When the etch step (*N)2SiF2 + HF(g) + NH3(g) → (*N)SiF3 + *NH + NH3(g) (HF breaking the Si-N back bond, with NH3 as the proton's relay; once the site has reacted with 1 HF) on amorphous Si3N4 with 4.3 NH2 and 4.3 NH per nm² (at the Si that starts bonded to F at 1.59, F at 1.60, N at 1.71 and N at 1.73 Å, whose 1.71 Å bond breaks, 1.16 nm² cell) is calculated with r2SCAN+rVV10 (remark: not checked against measurements; one patch of a glass that a learned potential made; one site of one small amorphous model; the surface is metastable, as it has a lower form), the co-adsorption energy of both molecules before reaction (negative if bound) is -1.35 eV and the reaction energy (from the separated reactants to the separated products, at the best site found) is -1.50 eV.
When the etch step (*O)SiF3 + HF(g) + NH3(g) → *OH + NH3(g) + SiF4(g) (HF breaking the last Si-O back bond, with NH3 as the proton's relay; once the site has reacted with 1 HF) on silanol-terminated alpha-quartz SiO2 (0001) surface, 9.7 OH nm⁻², all geminal (in-plane supercell area: 1.44 nm2) is calculated with HSE06-D3(BJ)//r2SCAN+rVV10 (remark: not checked against measurements; a proton is already shared or passed in the adsorbed state), the co-adsorption energy of both molecules before reaction (negative if bound) is -1.35 eV.